First-principles data

Within r2SCAN+rVV10, monoclinic C₆H₆AgLiN₄ (P2₁/c, monoclinic) is found to have a calculated energy band gap of 3.55 eV.